{"compound": "a-SiO₂ (4.1 OH/nm²)", "system": "reaction O-H* + O-Ga(NMe2)2* → (O)2Ga(NMe2)* + HNMe2 (later ligand exchange; following O-H* + Ga(NMe2)3 → O-Ga(NMe2)2* + HNMe2; the grafted Ga is bonded to one O and one OH of the surface), A_cell = 1.45 nm²", "method": "HSE06-D3(BJ)//r2SCAN+rVV10", "remark": "r2SCAN+rVV10 missed its lab check on barriers; one patch of a glass that a learned potential made; the starting surface has a lower form", "energy barrier from the path's initial state [eV]": 0.02, "reverse barrier from the adsorbed products [eV]": 0.10}